interstitial Ni in amorphous Hf₂Si₂O₅N₂, charge +1, mean over cells' lowest sites | r2SCAN (remark: a learned potential made the glass) | Bader partial charge of nickel: 0.72 e | total magnetisation: 1 μB